Computed values

Task: estimate the HSE06 on r2SCAN+rVV10 geometries result for a free-standing (-111) slab of monoclinic (P21/c) HfO<sub>2</sub> with 3 cation layers (before adsorption) (remark: not checked against measurements; the k-mesh can miss a band edge).
Answer: electron affinity from the bulk CBM, averaged over both surfaces 2.31 eV

Task: estimate the r2SCAN+rVV10 result for a free-standing (-111) slab of monoclinic (P21/c) Hf<sub>0.5</sub>Zr<sub>0.5</sub>O<sub>2</sub> with 5 cation layers (Hf planes alternating with Zr planes, HF coverage: 1 per 44 Å² cell on each face) (remark: not checked against measurements; sensitive to the arrangement of H; the k-mesh can miss a band edge).
Answer: bulk-based electron affinity of the surface with the higher vacuum level 2.56 eV and EA (bulk band edge, lower-vacuum-level surface) 2.48 eV